formula & space group & theory & result \\
\hline
rhombohedral Y$_3$MgIn$_4$Te$_8$ & R$\bar{3}$m, no. 166 & r²SCAN+rVV10 & 5p orbital population per Te atom (occupied states) 4.6; DOS-weighted average of E − E$_F$ over occupied Te 5p states -2.54 eV \\
orthorhombic Ca$_3$InAs$_3$ & Pnma, no. 62 & r²SCAN+rVV10 & 5s orbital population per In atom (occupied states) 1.1; occupied In 5s band center relative to the valence band maximum -6.51 eV; 5p orbital population per In atom (occupied states) 2.0; 4s orbital population per As atom (occupied states) 1.7; occupied As 4s band center relative to the valence band maximum -10.15 eV; 4p orbital population per As atom (occupied states) 4.5 \\
monoclinic RbBeSnCl$_5$ & C2/c, no. 15 & r²SCAN+rVV10 & 4p orbital population per Rb atom (occupied states) 6.0; occupied Rb 4p band center relative to the valence band maximum -9.93 eV; 5s orbital population per Sn atom (occupied states) 1.9; occupied Sn 5s band center relative to the valence band maximum -4.78 eV; 5p orbital population per Sn atom (occupied states) 1.3; 3p orbital population per Cl atom (occupied states) 5.5 \\
GdBiCu2O2S2 & P4mm & r2SCAN & 6p orbital population per Bi atom (occupied states) 1.4; occupied Bi 6p band center relative to the valence band maximum -5.13 eV; 3d orbital population per Cu atom (occupied states) 9.8; occupied Cu 3d band center relative to the valence band maximum -2.00 eV; 2p orbital population per O atom (occupied states) 4.9; occupied O 2p band center relative to the valence band maximum -4.23 eV \\
orthorhombic Fe$_2$NiRuP$_2$ & Pmc2$_1$, no. 26 & r2SCAN & 3d orbital population per Fe atom (occupied states) 6.9; DOS-weighted average of E − E$_F$ over occupied Fe 3d states -2.60 eV; 3d orbital population per Ni atom (occupied states) 8.8; DOS-weighted average of E − E$_F$ over occupied Ni 3d states -2.86 eV; 4d orbital population per Ru atom (occupied states) 7.4; DOS-weighted average of E − E$_F$ over occupied Ru 4d states -2.98 eV \\
double perovskite strontium nickel molybdate & I4/m, no. 87 & r²SCAN+U & 3d orbital population per Ni atom (occupied states) 8.2; occupied Ni 3d band center relative to the valence band maximum -2.45 eV; 4d orbital population per Mo atom (occupied states) 3.3; occupied Mo 4d band center relative to the valence band maximum -4.48 eV; 2p orbital population per O atom (occupied states) 5.1; occupied O 2p band center relative to the valence band maximum -2.40 eV \\
hexagonal Hf$_6$CrSb$_2$ & P$\bar{6}$2m, no. 189 & r2SCAN & 5p orbital population per Sb atom (occupied states) 3.6; DOS-weighted average of E − E$_F$ over occupied Sb 5p states -3.93 eV \\
hexagonal Hf$_6$NiSn$_2$ & P$\bar{6}$2m, no. 189 & r2SCAN & 5d orbital population per Hf atom (occupied states) 3.1; DOS-weighted average of E − E$_F$ over occupied Hf 5d states -1.77 eV; 3d orbital population per Ni atom (occupied states) 8.7; DOS-weighted average of E − E$_F$ over occupied Ni 3d states -2.78 eV; 5s orbital population per Sn atom (occupied states) 1.3; DOS-weighted average of E − E$_F$ over occupied Sn 5s states -8.11 eV \\
orthorhombic barium tritelluride & Pmm2, no. 25 & r²SCAN+rVV10 & 5p orbital population per Ba atom (occupied states) 6.0; DOS-weighted average of E − E$_F$ over occupied Ba 5p states -13.84 eV; 5s orbital population per Te atom (occupied states) 1.9; DOS-weighted average of E − E$_F$ over occupied Te 5s states -11.08 eV; 5p orbital population per Te atom (occupied states) 4.5; DOS-weighted average of E − E$_F$ over occupied Te 5p states -2.63 eV \\
monoclinic K$_2$AgPbBr$_6$ & P2$_1$/c, no. 14 & r²SCAN+rVV10 & 6p orbital population per Pb atom (occupied states) 1.5; 4p orbital population per Br atom (occupied states) 5.5; DOS-weighted average of E − E$_F$ over occupied Br 4p states -2.03 eV \\
tetragonal Sr$_2$ScCrAsO$_3$ & P4/nmm, no. 129 & r2SCAN & 4p orbital population per As atom (occupied states) 4.2; DOS-weighted average of E − E$_F$ over occupied As 4p states -2.80 eV; 2p orbital population per O atom (occupied states) 5.2; DOS-weighted average of E − E$_F$ over occupied O 2p states -3.53 eV \\
orthorhombic Pt$_3$Ge$_2$ & Pnma, no. 62 & r2SCAN & 5d orbital population per Pt atom (occupied states) 9.0; DOS-weighted average of E − E$_F$ over occupied Pt 5d states -3.81 eV; 4s orbital population per Ge atom (occupied states) 1.5; DOS-weighted average of E − E$_F$ over occupied Ge 4s states -9.55 eV; 4p orbital population per Ge atom (occupied states) 2.7; DOS-weighted average of E − E$_F$ over occupied Ge 4p states -4.74 eV \\
triclinic C$_8$H$_8$OS$_2$ & P$\bar{1}$, no. 2 & r²SCAN+rVV10 & 2p orbital population per C atom (occupied states) 2.8; occupied C 2p band center relative to the valence band maximum -5.33 eV; 1s orbital population per H atom (occupied states) 0.7; occupied H 1s band center relative to the valence band maximum -5.71 eV; 2p orbital population per O atom (occupied states) 4.6; occupied O 2p band center relative to the valence band maximum -4.12 eV \\
hexagonal Ti$_5$Sn$_3$As & P6$_3$/mcm, no. 193 & r2SCAN & 4s orbital population per As atom (occupied states) 1.6; DOS-weighted average of E − E$_F$ over occupied As 4s states -12.21 eV; 4p orbital population per As atom (occupied states) 3.7; DOS-weighted average of E − E$_F$ over occupied As 4p states -4.41 eV \\
triclinic Cs$_5$V$_2$Cl$_{12}$ & P$\bar{1}$, no. 2 & r²SCAN+U+rVV10 & 5p orbital population per Cs atom (occupied states) 6.0; DOS-weighted average of E − E$_F$ over occupied Cs 5p states -6.88 eV; 3d orbital population per V atom (occupied states) 3.4; DOS-weighted average of E − E$_F$ over occupied V 3d states -2.61 eV; 3p orbital population per Cl atom (occupied states) 5.6; DOS-weighted average of E − E$_F$ over occupied Cl 3p states -2.23 eV \\
monoclinic TiNb$_2$Te$_6$ & C2/m, no. 12 & r²SCAN+rVV10 & 3d orbital population per Ti atom (occupied states) 2.8; DOS-weighted average of E − E$_F$ over occupied Ti 3d states -2.32 eV; 4d orbital population per Nb atom (occupied states) 4.3; DOS-weighted average of E − E$_F$ over occupied Nb 4d states -2.56 eV; 5s orbital population per Te atom (occupied states) 1.8; DOS-weighted average of E − E$_F$ over occupied Te 5s states -11.32 eV \\